orthorhombic zirconium titanium gold nitride (ZrTiAuN) in #63 by DFT-r2SCAN -> nitrogen 2p occupation number per atom 4.1, centre of gravity of the occupied N 2p states with respect to the Fermi energy -5.32 eV
orthorhombic Sc-Cu compound ScCu₃ in #59 by DFT-r2SCAN -> scandium 3d occupation number per atom 2.1, centre of gravity of the occupied Sc 3d states with respect to the Fermi energy -2.36 eV, copper 3d occupation number per atom 9.7, centre of gravity of the occupied Cu 3d states with respect to the Fermi energy -3.25 eV
tetragonal Ba-Mg-Zn compound Ba₃MgZn₂ in #123 by DFT-r2SCAN -> barium 5p occupation number per atom 6.0, centre of gravity of the occupied Ba 5p states with respect to the Fermi energy -14.14 eV, zinc 3d occupation number per atom 10, centre of gravity of the occupied Zn 3d states with respect to the Fermi energy -7.18 eV
monoclinic NaUO₂F₂ in #14 by r2SCAN+U -> fluorine 2p occupation number per atom 5.5, F 2p-band center vs. VBM (occupied states) -4.22 eV
tetragonal lithium manganese zirconium chloride (Li₂MnZr₆Cl₁₅) in #139 by DFT-r2SCAN -> manganese 3d occupation number per atom 5.9, Mn 3d-band center vs. VBM (occupied states) -1.37 eV, zirconium 4d occupation number per atom 2.8, Zr 4d-band center vs. VBM (occupied states) -2.82 eV, chlorine 3p occupation number per atom 5.4, Cl 3p-band center vs. VBM (occupied states) -4.52 eV
monoclinic In₂NpBr₄F₂ in #12 by r2SCAN+rVV10 -> indium 5s occupation number per atom 1.9, In 5s-band center vs. VBM (occupied states) -2.01 eV, indium 5p occupation number per atom 0.6, In 5p-band center vs. VBM (occupied states) -2.82 eV, neptunium 6d occupation number per atom 1.5, Np 6d-band center vs. VBM (occupied states) -3.70 eV
orthorhombic Y-Nb-Al compound Y₃Nb₂Al₉ in #71 by DFT-r2SCAN -> yttrium 4d occupation number per atom 2.1, centre of gravity of the occupied Y 4d states with respect to the Fermi energy -1.97 eV, niobium 4d occupation number per atom 4.5, centre of gravity of the occupied Nb 4d states with respect to the Fermi energy -1.73 eV, aluminum 3p occupation number per atom 2.2, centre of gravity of the occupied Al 3p states with respect to the Fermi energy -2.86 eV
cubic titanium cobalt aluminum carbide (Ti₃CoAl₂C) in #227 by DFT-r2SCAN -> titanium 3d occupation number per atom 2.8, centre of gravity of the occupied Ti 3d states with respect to the Fermi energy -1.86 eV, cobalt 3d occupation number per atom 8.0, centre of gravity of the occupied Co 3d states with respect to the Fermi energy -1.64 eV, aluminum 3p occupation number per atom 2.5, centre of gravity of the occupied Al 3p states with respect to the Fermi energy -2.95 eV
tetragonal cerium protactinium oxide (Ce₄PaO₁₀) in #139 by DFT-r2SCAN -> protactinium 5f occupation number per atom 1.4, centre of gravity of the occupied Pa 5f states with respect to the Fermi energy -4.21 eV, oxygen 2p occupation number per atom 4.6, centre of gravity of the occupied O 2p states with respect to the Fermi energy -4.14 eV
trigonal ordered Ge₀.₁₂₅Si₀.₈₇₅O₂ in #152 by DFT-r2SCAN -> oxygen 2p occupation number per atom 5.2, O 2p-band center vs. VBM (occupied states) -2.56 eV
tetragonal yttrium tin selenide (Y₅SnSe₄) in #87 by r2SCAN+rVV10 -> yttrium 4d occupation number per atom 2.1, tin 5s occupation number per atom 1.3, centre of gravity of the occupied Sn 5s states with respect to the Fermi energy -7.96 eV, tin 5p occupation number per atom 3.2, centre of gravity of the occupied Sn 5p states with respect to the Fermi energy -2.19 eV, selenium 4p occupation number per atom 4.6
triclinic C₆H₄BaN₂O₅ in #2 by r2SCAN+rVV10 -> nitrogen 2p occupation number per atom 2.7, N 2p-band center vs. VBM (occupied states) -4.88 eV, hydrogen 1s occupation number per atom 0.7, H 1s-band center vs. VBM (occupied states) -5.32 eV
Nb2V3Ga in R-3m by DFT-r2SCAN -> gallium 4p occupation number per atom 2.5, centre of gravity of the occupied Ga 4p states with respect to the Fermi energy -2.85 eV
BaFe2Al9 in P6/mmm by DFT-r2SCAN -> barium 5p occupation number per atom 5.9, centre of gravity of the occupied Ba 5p states with respect to the Fermi energy -13.70 eV, iron 3d occupation number per atom 7.2, centre of gravity of the occupied Fe 3d states with respect to the Fermi energy -1.74 eV, aluminum 3p occupation number per atom 2.2, centre of gravity of the occupied Al 3p states with respect to the Fermi energy -3.30 eV
tetragonal strontium lanthanum iron oxide (Sr₂LaFe₂O₇) in #139 by r2SCAN+U -> lanthanum 5d occupation number per atom 1.1, centre of gravity of the occupied La 5d states with respect to the Fermi energy -3.75 eV, lanthanum 4f occupation number per atom 0.2, centre of gravity of the occupied La 4f states with respect to the Fermi energy -2.80 eV, iron 3d occupation number per atom 5.6, centre of gravity of the occupied Fe 3d states with respect to the Fermi energy -6.49 eV
monoclinic yttrium gallium sulfide (Y₆Ga₂S₃) in #12 by DFT-r2SCAN -> yttrium 4d occupation number per atom 2.0, centre of gravity of the occupied Y 4d states with respect to the Fermi energy -2.43 eV, gallium 4s occupation number per atom 1.2, centre of gravity of the occupied Ga 4s states with respect to the Fermi energy -6.01 eV, gallium 4p occupation number per atom 2.5, centre of gravity of the occupied Ga 4p states with respect to the Fermi energy -1.26 eV
rhombohedral rhodium zinc germanide (Rh₃Zn₂Ge₂) in #166 by DFT-r2SCAN -> rhodium 4d occupation number per atom 8.5, centre of gravity of the occupied Rh 4d states with respect to the Fermi energy -2.81 eV, zinc 3d occupation number per atom 10, centre of gravity of the occupied Zn 3d states with respect to the Fermi energy -7.18 eV, germanium 4s occupation number per atom 1.4, centre of gravity of the occupied Ge 4s states with respect to the Fermi energy -9.57 eV
monoclinic La-Au-Al compound LaAu₂Al₃ in #12 by DFT-r2SCAN -> lanthanum 5d occupation number per atom 2.2, centre of gravity of the occupied La 5d states with respect to the Fermi energy -2.38 eV, lanthanum 4f occupation number per atom 0.2, centre of gravity of the occupied La 4f states with respect to the Fermi energy -1.98 eV, gold 5d occupation number per atom 9.5, centre of gravity of the occupied Au 5d states with respect to the Fermi energy -5.62 eV
orthorhombic Nb-V-Ru compound NbV₂Ru₃ in #51 by DFT-r2SCAN -> niobium 4d occupation number per atom 4.1, centre of gravity of the occupied Nb 4d states with respect to the Fermi energy -3.66 eV, vanadium 3d occupation number per atom 3.8, centre of gravity of the occupied V 3d states with respect to the Fermi energy -2.26 eV, ruthenium 4d occupation number per atom 7.3, centre of gravity of the occupied Ru 4d states with respect to the Fermi energy -3.15 eV
cubic silver titanium sulfide (Ag₃TiS₄) in #215 by r2SCAN+rVV10 -> silver 4d occupation number per atom 9.7, centre of gravity of the occupied Ag 4d states with respect to the Fermi energy -3.65 eV, titanium 3d occupation number per atom 2.8, centre of gravity of the occupied Ti 3d states with respect to the Fermi energy -2.37 eV, sulfur 3p occupation number per atom 4.7, centre of gravity of the occupied S 3p states with respect to the Fermi energy -2.69 eV
monoclinic K₄As₂O₇ in #15 by DFT-r2SCAN -> potassium 3p occupation number per atom 6.0, K 3p-band center vs. VBM (occupied states) -11.22 eV, arsenic 4s occupation number per atom 0.5, As 4s-band center vs. VBM (occupied states) -7.55 eV, arsenic 4p occupation number per atom 1.2, As 4p-band center vs. VBM (occupied states) -3.82 eV
triclinic Ba₃Pb₂SbO₉ in #2 by DFT-r2SCAN -> barium 5p occupation number per atom 5.9, centre of gravity of the occupied Ba 5p states with respect to the Fermi energy -12.28 eV, lead 6s occupation number per atom 1.1, centre of gravity of the occupied Pb 6s states with respect to the Fermi energy -7.66 eV, lead 6p occupation number per atom 0.9, centre of gravity of the occupied Pb 6p states with respect to the Fermi energy -4.88 eV
trigonal Nb₁₀Ge₆S in #162 by DFT-r2SCAN -> niobium 4d occupation number per atom 4.3, centre of gravity of the occupied Nb 4d states with respect to the Fermi energy -2.79 eV, germanium 4s occupation number per atom 1.2, centre of gravity of the occupied Ge 4s states with respect to the Fermi energy -9.82 eV, germanium 4p occupation number per atom 2.8, centre of gravity of the occupied Ge 4p states with respect to the Fermi energy -3.85 eV
triclinic C₂₄H₂₂CuN₄O₄ in #2 by r2SCAN+rVV10 -> nitrogen 2p occupation number per atom 3.2, N 2p-band center vs. VBM (occupied states) -4.89 eV, hydrogen 1s occupation number per atom 0.7, H 1s-band center vs. VBM (occupied states) -5.81 eV, copper 3d occupation number per atom 9.2, Cu 3d-band center vs. VBM (occupied states) -2.53 eV
monoclinic NH₄Y(C₂O₄)(SO₄)·H₂O in #14 by r2SCAN+rVV10 -> nitrogen 2p occupation number per atom 4.2, N 2p-band center vs. VBM (occupied states) -6.98 eV, hydrogen 1s occupation number per atom 0.4, H 1s-band center vs. VBM (occupied states) -7.13 eV, yttrium 4d occupation number per atom 1.1, Y 4d-band center vs. VBM (occupied states) -4.07 eV
Pd12InBi3 in P4/mmm by DFT-r2SCAN -> bismuth 6s occupation number per atom 1.7, centre of gravity of the occupied Bi 6s states with respect to the Fermi energy -11.53 eV, bismuth 6p occupation number per atom 2.9, centre of gravity of the occupied Bi 6p states with respect to the Fermi energy -4.79 eV
monoclinic Zn₃TeS₂ in #9 by DFT-r2SCAN -> zinc 3d occupation number per atom 10, Zn 3d-band center vs. VBM (occupied states) -6.62 eV, tellurium 5s occupation number per atom 1.9, Te 5s-band center vs. VBM (occupied states) -10.84 eV, tellurium 5p occupation number per atom 5.1, Te 5p-band center vs. VBM (occupied states) -2.01 eV
rhombohedral ordered K₀.₇₅Na₀.₂₅TlBr₂ in #166 by r2SCAN+rVV10 -> potassium 3p occupation number per atom 6.0, K 3p-band center vs. VBM (occupied states) -12.25 eV, thallium 6s occupation number per atom 1.9, Tl 6s-band center vs. VBM (occupied states) -3.46 eV, thallium 6p occupation number per atom 0.8, bromine 4p occupation number per atom 5.6
CaHoCuS3 in Cmcm by DFT-r2SCAN -> holmium 5d occupation number per atom 2.0, copper 3d occupation number per atom 9.7, Cu 3d-band center vs. VBM (occupied states) -2.01 eV, sulfur 3p occupation number per atom 5.0, S 3p-band center vs. VBM (occupied states) -3.03 eV
tetragonal Ba-Au-In compound Ba₂AuIn in #123 by DFT-r2SCAN -> indium 5p occupation number per atom 2.7, centre of gravity of the occupied In 5p states with respect to the Fermi energy -0.88 eV
cubic Hf-Nb-Mo compound HfNbMo₄ in #216 by DFT-r2SCAN -> hafnium 5d occupation number per atom 2.8, centre of gravity of the occupied Hf 5d states with respect to the Fermi energy -2.13 eV, niobium 4d occupation number per atom 4.1, centre of gravity of the occupied Nb 4d states with respect to the Fermi energy -2.03 eV, molybdenum 4d occupation number per atom 5.2, centre of gravity of the occupied Mo 4d states with respect to the Fermi energy -2.65 eV
monoclinic Ba₄GeSeBr₂ in #10 by r2SCAN+rVV10 -> barium 5p occupation number per atom 6.0, centre of gravity of the occupied Ba 5p states with respect to the Fermi energy -14.22 eV, germanium 4s occupation number per atom 1.7, centre of gravity of the occupied Ge 4s states with respect to the Fermi energy -6.80 eV, germanium 4p occupation number per atom 4.5, centre of gravity of the occupied Ge 4p states with respect to the Fermi energy -0.57 eV